Computed values

According to DFT-r2SCAN, Ba4Zr4Al14Te [#123] has a shear elastic modulus of 25 GPa and an elastic modulus (E) of 65 GPa.